DFT results

Si, gold–bismuth defect pair (Au_{Si}–Bi_{Si}), charge -1, spin 1/2, about C1 symmetry, nucleus: Bi with 3 Si at 2.62 Å and 1 Au at 2.78 Å, part of the defect, 3.81 Å from the atom with the most spin by DD-PBE0 on HSE06 geometries (remark: the isotropic part lacks core polarization) → isotropic ²⁰⁹Bi hyperfine coupling a -128 MHz, anisotropic ²⁰⁹Bi hyperfine constant b (A∥ = a + 2b) -2.57 MHz